## W (Im-3m, no. 229), unsupported 1.12-nm-thick nanosheet with (110) faces, made, slab of 5 atomic layers, ordered F adlayer (7 atoms/nm²) on the top surface, 300 K, transport along [001]
r²SCAN results
remark: not checked against measurements
ballistic conductance per width: 13.7 G₀/nm
ballistic conductance per cross-sectional area: 0.945 ×10¹⁵ S/m²
ratio to the bulk's ballistic conductance per area: 1.08
ratio to the bulk's conductivity (at the same constant relaxation time): 0.830
ratio to the clean film's ballistic conductance (along the same crystal direction): 0.775

## reaction Cu(P(CH3)3)(Cp)* → Cu(cyclo[CCHCHCHCH])(P(CH3)3)* + H* on Al-terminated θ-CuAl2(001) precovered with 6.0 C2H5 per nm², supercell area of 1.83 nm²
RPBE//rev-vdW-DF2 results
remark: the barrier may be too high, as the path starts above the reactants' lowest state; the surface itself rearranges; the layer rearranges into a higher form than its reference, and a lower one may exist; the search may have missed a lower arrangement of the layer
energy of the transition state relative to the gas-phase reactant: 4.31 eV

## gaseous GeF2(NH2), name: amidodifluorogermanium
G0W0@ωB97X-D3(BJ)//ωB97X-D3(BJ) results
remark: not checked against measurements
binding energy of occupied level 7 (counted from the highest, with levels of like energy grouped): 15.2 eV
binding energy of occupied level 8 (counted from the highest, with levels of like energy grouped): 15.7 eV
binding energy of occupied level 9 (counted from the highest, with levels of like energy grouped): 16.0 eV
binding energy of occupied level 10 (counted from the highest, with levels of like energy grouped): 16.2 eV
binding energy of occupied level 11 (counted from the highest, with levels of like energy grouped): 17.8 eV
binding energy of occupied level 12 (counted from the highest, with levels of like energy grouped): 19.0 eV

## reaction BH3* + F* → BH2* + HF* on Ru(0001) precovered with 11.8 F per nm², supercell area of 1.02 nm²
rev-vdW-DF2 results
remark: this method missed its lab check on clean surfaces' barriers; an adsorbed state may be short-lived; only an estimate, as no saddle converged
reverse activation barrier from the separately adsorbed products: 2.42 eV

## amorphous InGaZnO_x (In/Ga/Zn molar ratio 1/4/1), O atom (bonded to 2 Ga and 1 Zn at 1.83 to 1.98 Å), defect-free quenched configuration #6
r²SCAN results
remark: such values missed their lab check; a learned potential made the glass
quadrupole coupling C_Q of ¹⁷O: 5.92 MHz
field-gradient asymmetry η: 0.45

## gas-phase reaction Ru(acac)2(CO) + cyclo[NHSiH2NHSiH2] → RuH(cyclo[NSiH2NHSiH2])(acac)2(CO), second reactant: a molecular model of a silazane ring of two Si; surface modeled: silicon nitride; acac: acetylacetonate
PBE0-D3(BJ)//ωB97X-D3(BJ) results
remark: not checked against measurements; a structure keeps a stray imaginary mode
activation enthalpy at 298 K (from separated reactants, singlet path): 186.8 kJ/mol

## diamond (C), Fe_C defect, charge +1, spin 1/2, about D2d symmetry, nucleus: C with 4 C at 1.54 Å, 3.56 Å from the atom with the most spin, mean of 4 alike
HSE results
principal ¹³C hyperfine value (smallest in size): -0.16 MHz
principal ¹³C hyperfine value (middle in size): -0.25 MHz
principal ¹³C hyperfine value (largest in size): 1.35 MHz
core-polarization part of the isotropic ¹³C hyperfine coupling: -0.03 MHz

## single Hf adatom on suspended monolayer 1H (trigonal prismatic) MoS2 with one Mo site occupied by Re
r2SCAN+rVV10 results
remark: this method missed its lab check
energy relative to the free atom (at the transition state for passing through): -2.33 eV
energy relative to bulk Hf (at the transition state for passing through): 4.36 eV
energy relative to an adatom on the pristine sheet (at the transition state for passing through): 0.47 eV

## perovskite SrZrO3 supercell of 8 formula units with 1 Zr replaced by W and 1 Sr removed, lowest-energy configuration found, zero stress, space group P1
GGA-PBEsol results
remark: not checked against measurements
lowest zone-center optical phonon (39-atom cell, no LO-TO splitting): 63 cm-1
highest zone-center optical phonon (39-atom cell, no LO-TO splitting): 834 cm-1

## H loss from Si3H8* to give SiH3SiHSiH3* and H* on the Si-terminated (112) facet of tetragonal-phase WSi2 already carrying 18.5 W adatoms per nm², supercell area of 1.24 nm²
rev-vdW-DF2 results
remark: this method missed its lab check on clean surfaces' barriers; an adsorbate has partly split; an adsorbed state may be short-lived; the layer is metastable; only an estimate, as no saddle converged; a reactant or product has no intact minimum; the top lies below the separated reactants or products
reverse activation barrier from the separately adsorbed products: -0.22 eV

## initially bare Si0.5Ge0.5(100), with buckled dimers (p(2×2)), after adsorbing 8.2 H per nm², removal of one surface atom as GeH2(g), 1.23 nm² cell
r2SCAN+rVV10 results
remark: not checked against measurements; a rebuilt layer, which a real surface needn't reach; an upper bound; one random arrangement of the alloy
removal energy (at the easiest site found, with any ligands taken from the surface): 4.14 eV

## clean GaN(10-10) surface, C atom (bonded to 3 C) of intact adsorbed Pt(MeCp)Me3, surface concentration Γ = 1.01 nm⁻²
r2SCAN ΔSCF on r2SCAN+rVV10 geometries results
remark: its lab check passed, but had no case like this; partly dissociated, with a bond stretched by over 18%; at best metastable, as a reacted form is lower
core-level C 1s binding energy (from the vacuum level of the adsorbate-free surface, calibrated to one measured line): 289.43 eV